{"compound": "silicon (100) surface in the 2×1 reconstruction with one fluorine atom bonded to each dimer atom", "system": "surface Si atom (bonded to 3 Si, and to Cl of the adsorbate; 1.5 Å below the adsorbate-free surface's top heavy atom) beside reacted HfCl4 (split into Cl3FHf (with F from the slab, on F) and Cl (on Si)), surface concentration Γ = 0.85 nm⁻²", "method": "r²SCAN on r²SCAN+rVV10 geometries", "remark": "other products may be lower", "Si Bader charge (ground state) [e]": 0.72, "Q_Bader of Si (final state, incl. core-hole charge) [e]": -0.50}
{"compound": "dehydrated a-SiO2 (strained, exposed Si sites, 1.4 free OH nm⁻²)", "system": "Si atom (in Cl5Si2; bonded to 3 Cl and Si) of reacted Si2Cl6 (split into Cl5Si2 (on O) and Cl (on Si)), surface concentration Γ = 0.69 nm⁻²", "method": "r²SCAN on r²SCAN+rVV10 geometries", "remark": "one small patch, and a learned potential made the glass; the surface is metastable, as it has a lower form; other products may be lower", "Si Bader charge (ground state) [e]": 2.19, "Q_Bader of Si (final state, incl. core-hole charge) [e]": 1.40, "ΔN_Bader of the adsorbate (core-hole state minus ground state, overestimates charge transfer)": 0.10}